First-principles data

Calculations on the Al monovacancy on the mixed Al–Li termination of L1_2-ordered Al₃Li(111) (lowest-energy surface reconstruction found within the (1×1) cell) with r2SCAN (remark: this method missed its lab check on pure metals' adatoms; its lowest form is Al vacancy plus Li on Al's site plus Al on Li's site; a lower form of the defect may exist; this form of the face wouldn't be stable in equilibrium) yield a migration barrier (along [10-1]) of 0.64 eV, an activation energy of diffusion, formation plus migration (along [10-1], stoichiometric crystal at 300 °C) of 0.87 eV, a migration barrier counted from the lowest metastable state on its path (along [10-1]) of 0.59 eV, a migration barrier (across [10-1]) of 0.77 eV, an activation energy of diffusion, formation plus migration (across [10-1], stoichiometric crystal at 300 °C) of 0.99 eV and a migration barrier counted from the lowest metastable state on its path (across [10-1]) of 0.71 eV.